An atomically thin sheet of VMoWSe6 was studied in PBEsol, where its ionization energy equals 5.39 eV.
Within r2SCAN, a sheet of W2Mo3S2Se8 is found to have an ionization energy of 5.57 eV.
The (100) surface of MgBiS2Br [C2/m] (18.9 Å film) was studied in HSE06, where its ionization energy equals 5.78 eV.
Within r2SCAN+rVV10, the YLiS2 (1 0 1) surface [I41/amd, no. 141] (film thickness 9.7 Å) is found to have an ionization energy of 6.12 eV.
Within r2SCAN, a Sn atom occupying a Bi lattice site (Sn(Bi)) in a sheet of BiSb3S3Te3 (1-in-4 replacement) (remark: doubtful: this method may have relaxed the cell to another structure than the given one) is found to have an ionization energy of 5.23 eV.
Within LDA, the PbAg2Br4 (1 1 0) surface [C2/m, no. 12] (film thickness 12.7 Å) is found to have an ionization energy of 6.51 eV.
Within mBEEF, the (010) surface of AgInZrTe3 [P21/m] (8.2 Å film) is found to have an ionization energy of 5.24 eV.
Within PBEsol, the (100) surface of CdZn3O4 [I-42m] (9.4 Å film) is found to have an ionization energy of 6.43 eV.